{"compound": "RhSn", "space_group": "P213", "system": "(001) surface, 10.3 Å film", "method": "DFT (PBEsol)", "work function φ [eV]": 4.49}
{"compound": "Al2Ru", "space_group": "Fm-3m", "system": "(110) surface, 12.2 Å film", "method": "DFT (PBE)", "work function φ [eV]": 4.40}
{"compound": "titanium germanide (TiGe)", "space_group": "P63/mmc, no. 194", "system": "(0001)-oriented surface, thickness t = 12.7 Å", "method": "DFT-LDA", "work function φ [eV]": 4.60}
{"compound": "AlB2-type YB2", "system": "(11-20)-oriented surface, thickness t = 9.8 Å", "method": "DFT (PBE)", "work function φ [eV]": 3.00}
{"compound": "WSiC2", "space_group": "R3m, no. 160", "system": "(11-20)-oriented surface, thickness t = 9.3 Å", "method": "rev-vdW-DF2", "work function φ [eV]": 4.78}
{"compound": "Zr-Pt-Ni-Sn compound Zr2PtNiSn2", "space_group": "R3m, no. 160", "system": "(11-20)-oriented surface, thickness t = 8.9 Å", "method": "DFT (PBE)", "work function φ [eV]": 4.04}
{"compound": "ReMoS2Se2", "space_group": "P21/m, no. 11", "system": "two-dimensional crystal, layer count 1", "method": "DFT-LDA", "work function φ [eV]": 4.62}
{"compound": "AlCu", "space_group": "R-3m", "system": "(11-20) surface, 6.9 Å film", "method": "DFT (PBEsol)", "work function φ [eV]": 4.43}
{"compound": "Au3In", "space_group": "Pmmn", "system": "(100) surface, 9.4 Å film", "method": "revPBE+D3", "work function φ [eV]": 4.56}
{"compound": "La-Au compound LaAu", "space_group": "Pm-3m, no. 221", "system": "(110)-oriented surface, thickness t = 5.3 Å", "method": "RPBE", "work function φ [eV]": 2.57}
{"compound": "Fe-Co-Ni compound FeCo2Ni", "space_group": "I-4m2, no. 119", "system": "(100)-oriented surface, thickness t = 7.0 Å", "method": "WC", "work function φ [eV]": 4.37}
{"compound": "rock-salt ScN", "space_group": "Fm-3m", "system": "(110) surface, 11.1 Å film", "method": "RPBE", "work function φ [eV]": 2.95}
{"compound": "vaesite (NiS2)", "system": "(001)-oriented surface, thickness t = 5.5 Å", "method": "DFT (PBE)", "work function φ [eV]": 4.83}
{"compound": "tantalum lead sulfide (TaPbS2)", "space_group": "P63/mmc, no. 194", "system": "(11-20)-oriented surface, thickness t = 8.2 Å", "method": "r2SCAN+rVV10", "work function φ [eV]": 3.97}
{"compound": "Ni-Mn-In compound Ni2MnIn", "space_group": "Fm-3m, no. 225", "system": "(110)-oriented surface, thickness t = 6.4 Å", "method": "DFT (PBE)", "work function φ [eV]": 4.53}
{"compound": "hcp Y", "space_group": "P63/mmc", "system": "(11-20) surface, 7.2 Å film", "method": "r2SCAN meta-GGA", "work function φ [eV]": 2.98, "observed": "Y (P63/mmc): work function = 3.2 eV (polycrystal)"}
{"compound": "vanadium ruthenium oxide (VRuO4)", "space_group": "P21/c, no. 14", "system": "(010)-oriented surface, thickness t = 4.7 Å", "method": "DFT (PBE)", "work function φ [eV]": 5.41}
{"compound": "Mo2Cr", "space_group": "I4/mmm", "system": "(110) surface, 4.3 Å film", "method": "rVV10", "remark": "doubtful", "work function φ [eV]": 4.70}
{"compound": "beta-SrSi2", "system": "(110)-oriented surface, thickness t = 10.9 Å", "method": "r2SCAN+D4", "work function φ [eV]": 3.34}
{"compound": "IrSbS", "space_group": "Pmn21", "system": "(100) surface, 5.8 Å film", "method": "DFT (PBE)", "work function φ [eV]": 4.96}
{"compound": "hafnium nitride (Hf4N3)", "space_group": "I4/mmm, no. 139", "system": "(100)-oriented surface, thickness t = 9.0 Å", "method": "DFT (PBEsol)", "work function φ [eV]": 2.86}
{"compound": "trigonal BaSi2", "space_group": "P-3m1, no. 164", "system": "(11-20)-oriented surface, thickness t = 6.1 Å", "method": "DFT (PBE)", "work function φ [eV]": 3.20}
{"compound": "lead telluride (PbTe)", "system": "film with its surfaces parallel to the (001) planes, roughly 10 Å in thickness, outermost Pb sites occupied by Cd", "method": "DFT-LDA", "work function φ [eV]": 5.46}
{"compound": "Ni3Cu2Al5", "space_group": "P4/mmm", "system": "(110) surface, 6.2 Å film", "method": "r2SCAN meta-GGA", "work function φ [eV]": 4.80}
{"compound": "CaF2-type NiSi2", "system": "(111)-oriented surface, thickness t = 15.6 Å", "method": "DFT-LDA", "work function φ [eV]": 4.76, "observed": "NiSi2 (Fm-3m): work function = 5.03 eV"}
{"compound": "Mg-In compound MgIn3", "space_group": "I4/mmm, no. 139", "system": "(100)-oriented surface, thickness t = 9.2 Å", "method": "PBE+D3(BJ)", "work function φ [eV]": 3.96}
{"compound": "W-Mo compound W4Mo", "space_group": "Fmmm, no. 69", "system": "(010)-oriented surface, thickness t = 9.0 Å", "method": "DFT (PBE)", "work function φ [eV]": 4.80}
{"compound": "strontium boride (SrB6)", "space_group": "Pm-3m, no. 221", "system": "(110)-oriented surface, thickness t = 11.9 Å", "method": "SCAN", "work function φ [eV]": 4.91, "observed": "SrB6 (Pm-3m): work function = 2.67 eV (thermionic emitter)"}
{"compound": "Ta-Co compound TaCo3", "space_group": "R-3m, no. 166", "system": "(0001)-oriented surface, thickness t = 16.4 Å", "method": "r2SCAN meta-GGA", "remark": "doubtful", "work function φ [eV]": 4.88}
{"compound": "platinum palladium silicide (PtPdSi2)", "space_group": "Pmn21, no. 31", "system": "(010)-oriented surface, thickness t = 5.6 Å", "method": "r2SCAN meta-GGA", "work function φ [eV]": 5.09}
{"compound": "HfRu", "system": "(110) film, about 9 Å thick, with Zr for the outermost Hf", "method": "DFT (PBE)", "work function φ [eV]": 4.25}
{"compound": "Lu2Pd2In", "space_group": "P4/mbm", "system": "(100) surface, 11.3 Å film", "method": "optB86b-vdW", "work function φ [eV]": 3.55}